{"formula": "garnet-type Sc₂Ca₃Ge₃O₁₂", "xc": "r2SCAN", "highest mode slope [cm-1/GPa]": 4.8, "highest mode Gruneisen parameter": 0.76, "least Gruneisen parameter of modes from 50 cm-1": 0.45, "bulk modulus [GPa]": 131}